Crystal	System	Theory	Remark	Result
reaction 2 RuAl(s) + Al(CH3CH(CH2)CH3)3(g) → Ru2Al3(s) + 21/4 C(s) + 27/4 CH4(g)	-	r2SCAN+rVV10//rev-vdW-DF2	this method missed its lab check, putting depositions too far uphill	ΔE_rxn (electronic) -3.66 eV; ΔG_rxn (200 °C, each gas at 1 bar) -7.48 eV; ΔG_rxn (300 °C, each gas at 1 bar) -8.19 eV; ΔG_rxn (400 °C, each gas at 1 bar) -8.87 eV
a-InGaZnO₄ at a low density of 5.53 g/cm³	O atom (bonded to 3 In and 1 Ga; 3.15 Å from the defect) at an O vacancy holding two H (charge +2; as one H on metal and a hydroxyl; the missing O was bonded to 2 In and 1 Zn; nearest metals In at 2.1 Å, In at 2.1 Å, Zn at 2.6 Å, Zn at 3.6 Å and Zn at 3.6 Å)	r²SCAN	such values missed their lab check; a learned potential made the glass	C_Q (e²qQ/h) of ¹⁷O -2.49 MHz; quadrupolar asymmetry 0.22